First-principles data

RPBE//r2SCAN+rVV10 gives the reaction O-Fe(C5H5)* + N2H4 → O-Fe(NHNH2)* + CpH (co-reactant's ligand exchange; following O-H* + FeCp2 → O-Fe(C5H5)* + CpH; the grafted Fe is bonded to one O and one OH of the surface) on hydroxylated (101) surface of α-cristobalite SiO2, 4.9 OH nm⁻², all single silanols (1.63 nm² cell) (remark: r2SCAN+rVV10 missed its lab check on barriers; a lower path may exist) a barrier height referenced to the adsorbed state of 1.44 eV, an apparent activation energy (TS relative to the separated reactants) of 0.79 eV, a ΔE‡_rev (adsorbed products) of 0.84 eV and an overall kinetic barrier for reaction and desorption (largest cumulative climb between any state and a later one) of 1.44 eV.